First-principles data

compound, symmetry, method, result
cubic Au2CaLi, Fm-3m, r²SCAN, width of the hyperbolic range of photon energy 0.00 eV; chroma C* 5; lightness L* 87; redness a* -5; yellowness b* 0.00; least plasma energy over polarisations 6.03 eV
orthorhombic Ga3PdMg2, Cmcm, r²SCAN, width of the hyperbolic range of photon energy 0.00 eV; chroma C* 2; lightness L* 88; redness a* -1; yellowness b* 1; least plasma energy over polarisations 4.47 eV
tetragonal Nb4BaO6, P4/mmm, r²SCAN, width of the hyperbolic range of photon energy 0.00 eV; chroma C* 13; lightness L* 71; redness a* -2; yellowness b* 12; least plasma energy over polarisations 2.93 eV
orthorhombic IrLuGe, Pnma, r²SCAN, width of the hyperbolic range of photon energy 0.00 eV; chroma C* 0.00; lightness L* 71; redness a* 0.00; yellowness b* 0.00; least plasma energy over polarisations 1.98 eV
rhombohedral Al3CdSr2, R-3m, r²SCAN, width of the hyperbolic range of photon energy 0.00 eV; chroma C* 3; lightness L* 81; redness a* 3; yellowness b* 2; least plasma energy over polarisations 5.05 eV
trigonal Mg6ScCaB4, P3m1, r²SCAN, width of the hyperbolic range of photon energy 0.00 eV; chroma C* 3; lightness L* 90; redness a* 2; yellowness b* 2; least plasma energy over polarisations 3.01 eV
hexagonal Ni12Lu2P7, P-6, r²SCAN, width of the hyperbolic range of photon energy 0.00 eV; chroma C* 6; lightness L* 73; redness a* 1; yellowness b* 6; least plasma energy over polarisations 1.20 eV
rhombohedral Al3MgBa2, R-3m, r²SCAN, width of the hyperbolic range of photon energy 0.00 eV; chroma C* 4; lightness L* 81; redness a* -2; yellowness b* 3; least plasma energy over polarisations 3.87 eV
RbC4H, R-3m, r2SCAN+rVV10, width of the hyperbolic range of photon energy 0.17 eV; chroma C* 1; lightness L* 42; redness a* 1; yellowness b* 0.00; share of sunlight that a flat surface absorbs 85 %
hexagonal Zn4CuCa, P-6m2, r²SCAN, width of the hyperbolic range of photon energy 0.00 eV; chroma C* 7; lightness L* 82; redness a* 1; yellowness b* 7; least plasma energy over polarisations 5.80 eV
orthorhombic RhBaSi, Pnma, r²SCAN, width of the hyperbolic range of photon energy 0.00 eV; chroma C* 2; lightness L* 67; redness a* 2; yellowness b* 2; least plasma energy over polarisations 1.33 eV
orthorhombic NiMoSi, Cmcm, r²SCAN, width of the hyperbolic range of photon energy 0.00 eV; chroma C* 4; lightness L* 80; redness a* 2; yellowness b* 4; least plasma energy over polarisations 2.83 eV
rhombohedral Sb8Te3, R-3m, r2SCAN+rVV10, width of the hyperbolic range of photon energy 0.00 eV; chroma C* 3; lightness L* 89; redness a* 0.00; yellowness b* -3; share of sunlight that a flat surface absorbs 31 %
monoclinic Ni2TiScSi2, P2_1/m, r²SCAN, width of the hyperbolic range of photon energy 0.00 eV; chroma C* 3; lightness L* 77; redness a* 0.00; yellowness b* 3; least plasma energy over polarisations 1.46 eV
Pt5Zn3, Cmmm, r²SCAN, width of the hyperbolic range of photon energy 0.00 eV; chroma C* 1; lightness L* 82; redness a* 0.00; yellowness b* -1; least plasma energy over polarisations 4.87 eV
tetragonal In2ZnPd3, P4/mmm, r²SCAN, width of the hyperbolic range of photon energy 0.00 eV; chroma C* 23; lightness L* 75; redness a* 21; yellowness b* 11; least plasma energy over polarisations 6.73 eV